MoS₂ (bottom)/MoS₂ (middle)/WS₂ (top) in AbA BaB AbA registry, stacking listed bottom to top, anions in uppercase, layers strained to a common in-plane lattice constant | rev-vdW-DF2 with spin-orbit coupling (remark: not checked against measurements) | proportion of the conduction-band-edge state localised in layer 2 from the bottom: 50 % | proportion of the conduction-band-edge state localised in layer 3 from the bottom: 13 %